Computed values

HSE06 on r²SCAN geometries predicts that an O atom (bonded to 2 In, 1 Ga and 1 Zn; 3.86 Å from the defect) at an O vacancy (charge 0; the missing O was bonded to 3 In and 1 Zn; nearest metals Zn at 1.7 Å, In at 1.8 Å, In at 2.6 Å, In at 3.1 Å and In at 3.3 Å) in amorphous InGaZnO4 (cooled at 3 K/ps) (remark: such values missed their lab check; a learned potential made the glass) has an oxygen-17 quadrupolar coupling C_Q of 4.55 MHz.
PBEsol + Landauer transport predicts that the Σ11 (554)/(-1-18)[1-10] asymmetric tilt grain boundary in fcc Cu (remark: the same calculation in r2SCAN missed its lab check; may depend on the cell's size; the boundary changed form in its last relaxation) has a resistance–area product (RA) of 0.154 fΩ m², a 1 − T̄ for electrons incident from the (554) grain (T̄ = mean transmission probability) of 14.3 %, a 1 − T̄ for electrons incident from the (-1-18) grain (T̄ = mean transmission probability) of 15.1 % and an area-normalized Landauer conductance of 0.9553 ×10¹⁵ S/m².
transition-state theory on optB88-vdW//r²SCAN+rVV10 gives the reaction HfCl4 → HfCl3* + Cl* on disordered RuO2/Ru(0001) with 3.8 OH nm⁻², a stand-in for ruthenium's native oxide (1.57 nm² periodic slab, gas held at 10 Pa) (remark: r2SCAN+rVV10 missed its lab check on sticking probabilities; from a constrained structure, not a true saddle; includes a change of the surface's moments; its electronic state is in doubt; one patch of a glass that a learned potential made; with estimated vibrations) an Arrhenius activation energy of the surface reaction starting from the adsorbed state at 250 °C of 0.07 eV, a log10 of the rate constant from the adsorbed state in s⁻¹ at 250 °C of 11.1 and a base-10 logarithm of the per-site forward rate in s⁻¹ at 250 °C, assuming no reverse reaction of 4.1.
r²SCAN on r²SCAN+rVV10 geometries predicts that a C atom (in C6H14NSi; bonded to H, N and 2 C; one of 2 alike) of reacted SiH3(NiPr2) (split into C6H14NSi (on Rh) and 3 × H (on Rh)) on clean Rh(111) surface (adsorbate coverage of 1.01 per nm²) (remark: other products may be lower) has a C Bader charge (ground state) of 0.41 e.
rev-vdW-DF2 gives SiBr2I2_ads → SiBr2I_ads + I_ads on silicon-terminated tetragonal MoSi2(112) (remark: this method missed its lab check) a TS energy vs. gas-phase reactant of -1.29 eV.
r2SCAN gives interstitial hafnium (Hf_i) in monoclinic hafnium oxide (total magnetic moment 1 μB for q = +3 and 0 μB for q = +2) (remark: the host also self-traps holes; such values missed their lab check) a luminescence band width at 0 K for capture of a hole by the defect with charge +2 of 0.44 eV.
PBEsol ΔSCF on r²SCAN+rVV10 geometries predicts that a C atom (bonded to 3 H and C; one of 2 alike) of intact adsorbed AlMe2(OiPr) on AlN(0001), with NH2 on three in four of the top Al atoms and NH3 on the rest (coverage 1.00 per nm²) (remark: not checked against measurements; the slab has an unscreened polarization field) has a C 1s core-level shift with respect to C bound to 3 H and one C in gas-phase dimethylaluminum isopropoxide (DMAI) of -1.50 eV.
r²SCAN-D4/SMD//B3LYP-D4 gives the aqueous oxidation of the Si-Si bond of Si(OH)-Si at a corner of a ten-atom cage cut from silicon and capped with H, as on a (111) face (a cluster model of silicon) by HO2⁻ (3 further explicit waters, etchant at 1 mol/L, multistep oxidation) (remark: this method missed its lab check; the change with temperature is unreliable) a decadic logarithm of the Eyring–Polanyi rate per bond in s⁻¹ at 80 °C with etchant at 1 mol dm⁻³ of 6.6.
HSE06 on r²SCAN geometries predicts that Si3Ge (P-4m2) with As on 2.08% of the Si sites (7.5×10²⁰ cm⁻³) (ordered alloy, periodic array of neutral dopants, site beside 2 Si and 2 Ge, at the undoped r2SCAN lattice, site symmetry mm2, no spin-orbit coupling) (remark: this method missed its lab check; another form is close in energy, and other methods may prefer it) has a theoretical ΔEg (undoped host, same electron density, jellium background) of -0.038 eV.
transition-state theory on rev-vdW-DF2//r²SCAN+rVV10 gives the reaction Zr(NMe2)4 → C8H23N4Zr* + H* (by C-H scission; Zr(NMe2)4 = tetrakis(dimethylamido)zirconium) at a full inhibitor layer of acetic acid (bound by AcOH → C2H3O2* + ½ H2; 7.4 per nm²) on clean W(110) surface (1.48 nm² periodic slab, gas held at 10 Pa) (remark: not checked against measurements; the inhibitors move aside, over an unknown barrier; with estimated vibrations) an Arrhenius activation energy of the surface reaction starting from the adsorbed state at 250 °C of 2.70 eV, a log10 of the rate constant from the adsorbed state in s⁻¹ at 250 °C of -18.1, a common logarithm of the rate coefficient for the reverse process (per second) at 250 °C of 1.7 and a log10 of the reactive sticking probability at 250 °C of -33.2.
PBEsol on HSE06 geometries predicts that a nitrogen interstitial defect (N_i) in monoclinic gallium oxide (charge +1, spin 1, about Cs symmetry, nucleus: Ga with 4 O at 1.83 to 1.86 Å, 3.08 Å from the atom with the most spin) (remark: the sign means little, as η is near 1) has a ⁶⁹Ga quadrupolar coupling constant CQ of -15.7 MHz.
RPBE//rev-vdW-DF2 gives the reaction CC(C)O* → CCO* + C* on Mo(321) a transition-state energy relative to the adsorbed reactant of 0.98 eV.
PBEsol predicts that zincblende AlN with 16.7% Er cation substitution (fully relaxed, single Al40Er8N48 SQS) (remark: not checked against measurements) has a ΔE relative to wurtzite of 73.2 meV per formula unit.
ωB97M-V//ωB97X-D3(BJ) gives TiCl3(OH)⁺ → TiCl2(OH)⁺ + Cl (gas phase) (remark: not checked against measurements) a dissociation energy (T = 0 K) of 1.44 eV.
r²SCAN+rVV10 predicts that the etch step (*O)2SiF2 + HF(g) → (*O)SiF3 + *OH (HF breaking the Si-O back bond, with a neighbouring group of the surface as the proton's relay) on α-quartz SiO2(0001) with 9.7 geminal silanols per nm² (1.44 nm² cell) (remark: the saddle covers only a later part of the step) has a QTAIM charge of the reacting Si atom in the transition state of 3.39 e and a QTAIM charge of the reacting F atom in the transition state of -0.85 e.
r²SCAN+rVV10 predicts that a tetragonal BaTiO3(001) thin film (space group P4mm) with aluminum (001) top and bottom electrodes shorted together (17 cation planes thick, ending in BaO, fcc Al strained to fit the film, abrupt single-domain model) (remark: not checked against measurements) has a minimum principal strain of the electrode matched to the film (tensile positive) of -0.5 % and an electrode ε1 (higher principal value, matched to film, tensile +) of -0.5 %.
PBEsol predicts that the Ruddlesden-Popper phase Sr3Ti2O7 ((001) film at -2% biaxial strain, space group Ccce) (remark: not checked against measurements) has a min. optical phonon freq. at Γ (24 atoms/cell, no NAC) of 87 cm⁻¹ and a highest optical phonon frequency at q = 0 (24-atom cell, no non-analytical correction) of 854 cm⁻¹.
RPBE at r²SCAN's lattice gives C on Al's site next to C on Al's site in α-Al2O3 (R-3c) (charge -4, C1 symmetry, local vibrational mode: the 3rd highest of 5, mainly a stretch of O-C) (remark: its lab check passed, but had no case like this) a harmonic vibrational frequency of 1129 cm⁻¹.
harmonic transition-state theory on rev-vdW-DF2 gives cleavage of adsorbed cyclo[CH(SiH)CHCHCHCH] into adsorbed cyclopentadienyl and adsorbed SiH on the Si-terminated Mo3Si(110) surface (remark: this method missed its lab check on barriers) a 200 °C forward rate constant, log10(k/s⁻¹) of 7.3, a 300 °C forward rate constant, log10(k/s⁻¹) of 8.2, a 400 °C forward rate constant, log10(k/s⁻¹) of 8.9 and a log₁₀(k_−1/s⁻¹), reverse step, per site with θ = 1 for each reacting adsorbate, T = 300 °C of 6.6.
PBE0-D3(BJ)//ωB97X-D3(BJ) gives the gas-phase dissociative electron attachment e⁻ + Mo(O)EtCl → MoEtCl⁻ (rearranged) + O (remark: not checked against measurements; a ground state's spin is unsure) a thermochemical threshold at 0 K of 4.94 eV.
PBEsol + Boltzmann transport with a constant mean free path predicts that CsRh2As2 (I4/mmm, no. 139) (DFT-r2SCAN optimised crystal structure) (remark: the same calculation in r2SCAN missed its lab check; so anisotropic that a polycrystal's value can lie far from the mean) has an ordinary Hall coefficient R0 at 295 K in a weak field parallel to a (negative for electron-like carriers) of -7.69 ×10⁻¹⁰ m³/C, an ordinary Hall resistivity per unit field ρH/B at 295 K for weak B along c (negative for electron-like conduction) of -9.02 ×10⁻¹⁰ m³/C and an orientation-averaged normal Hall coefficient at 295 K (low field, negative for n-type conduction) of -8.13 ×10⁻¹⁰ m³/C.
r²SCAN+rVV10 with PBEsol's Born charges and ε∞ predicts that the Ruddlesden-Popper phase Sr4Ti3O10 ((001) film at +3% biaxial strain, space group Aea2, the ideal Ruddlesden-Popper cell's axes a ≤ b, single domain at 0 K and fixed strain) (remark: this method missed its lab check; the Ruddlesden-Popper cell can't hold tilts that may lower it; the cell is polar, so this may be a frozen ferroelectric's response) has a through-thickness large-signal dielectric constant κ for a ±1 MV/cm field swing of 25.9, an induced polarization along the film normal at E = 1 MV/cm of 2.21 μC/cm² and a dielectric energy storage density under a field of 1 MV/cm perpendicular to the film of 1.10 J/cm³.
transition-state theory on ωB97M(2)//PBE0-D3(BJ) with Lindemann falloff gives the gas-phase reaction CH3OH → HCHO + H2 (remark: the same calculation in ωB97M-V missed its lab check on main-group rates) a log10(k/s⁻¹) at 300 °C and 100 Pa N2 of -21.7.
ωB97M-V//ωB97X-D3(BJ) gives the gas-phase dissociation C2F5CH=CH2 → CF3CF2CHCH + H (parent molecule: 3,3,4,4,4-pentafluoro-1-butene) (remark: not checked against measurements) a bond dissociation energy D_0 of 4.80 eV.
r²SCAN+rVV10 with HSE06 band edges predicts that tellurium at the sulfur position (Te_S) in 3R-molybdenum disulfide (substitutional 3a site bonded to 3 Mo, mean bond length at the site 2.40 Å, chemical-potential limit that minimises the formation energy, μ_Te − μ_Te(elemental) = -0.35 eV, μ_S − μ_S(elemental) = -1.38 eV) (remark: not converged with the cell's size; not checked against measurements) has a formation energy E_f of the defect with charge 0 for a Fermi level at the top of the valence band of 0.22 eV and a formation energy with the Fermi level at midgap of 0.22 eV.
LDA on r²SCAN+rVV10 geometries gives the 180° domain wall on (010) in polar orthorhombic (Pca21) ZrO2 (with the tetragonal pattern reversed and the polar layers shifted by half a cell, strained across the polar axis by 0% along a and -3% along b) (remark: not checked against measurements) an EDW of 189.8 mJ/m² and an energy barrier for collective wall migration by one step (O remains in its cation tetrahedron) of 472.4 mJ/m².
PBEsol gives the polar Pca2₁ phase of Hf0.5Zr0.5O2 with 6.25 cat.% Ce ((001) thin film under +1% epitaxial strain, equal biaxial, one Hf15Zr15Ce2O64 SQS supercell, single-domain, Cartesian 1 along the longest lattice vector of the polar cell, 3 along +P with fluorite as the zero of polarization) (remark: not checked against measurements) a stiffness tensor element c44 of 81 GPa, a stiffness tensor element c55 of 75 GPa and a stiffness tensor element c66 of 109 GPa.
optB88-vdW//rev-vdW-DF2 gives *CHOH → *COH + *H on the Ni/Si-terminated NiSi(111) facet (remark: not checked against measurements) a ΔE of reaction with adsorbates at infinite separation of 0.22 eV.
r2SCAN gives m-phase Hf0.5Zr0.5O2 with P21/c symmetry (fully relaxed, single Hf16Zr16O64 SQS) (remark: not checked against measurements) an average ion-clamped dielectric constant ε∞ of 4.70.
LAK on r²SCAN geometries gives an O atom (bonded to 3 Ga; 3.42 Å from the defect) at interstitial H (charge -1; as H on metal; nearest metals Ga at 1.5 Å, Ga at 2.1 Å, In at 2.8 Å, Ga at 2.8 Å and In at 2.9 Å) in amorphous indium-gallium oxide (1:2 In:Ga) (remark: such values missed their lab check; a learned potential made the glass; usually not the lowest form at this charge) an oxygen-17 quadrupolar coupling C_Q of 3.91 MHz.
r²SCAN ΔSCF on r²SCAN+rVV10 geometries predicts that an N atom (bonded to 2 N, and to Ir of the surface) of intact adsorbed benzotriazole on bare Ir(111) (coverage 0.98 per nm²) (remark: not checked against measurements) has a core-level N 1s binding-energy shift (relative to N bonded to 2 N in gaseous benzotriazole, after adding the adsorbate-free surface's work function) of -1.37 eV, an initial-state part of the N 1s shift (relative to N bonded to 2 N in gaseous benzotriazole, after adding the adsorbate-free surface's work function) of 1.99 eV and a final-state (screening) part of the N 1s shift (relative to N bonded to 2 N in gaseous benzotriazole, after adding the adsorbate-free surface's work function) of -3.36 eV.
ωB97X-D3(BJ) predicts that gaseous GeH2(thf) (name: dihydrido(tetrahydrofuran)germanium) has a zero-point energy EZP of 3.644 eV.